Calculated properties

Q: What does DFT (r2SCAN) give for MgBa$_{3}$Sb$_{2}$O$_{9}$ [P6$_{3}$/mmc]?
A: The calculated density is 6.36 g/cm^3, the formation energy ΔE$_{cp}$ relative to the most competing phases is -65 meV/atom and the E$_{coh}$ is 5.10 eV/atom.

Q: What does DFT (r2SCAN) give for a (151)-oriented surface of MoNbB [Cmcm]?
A: The vacuum work function is 3.85 eV.